## orthorhombic TiTaMo6 (Amm2)
r2SCAN+SOC results
density of states within about 0.2 eV of the Fermi level: 0.519 states/eV per atom

## monoclinic In2O3 (C2/m), +3% uniaxial strain along [100]
r²SCAN results
lowest optical phonon at the zone centre (negative if imaginary): 50.89 cm⁻¹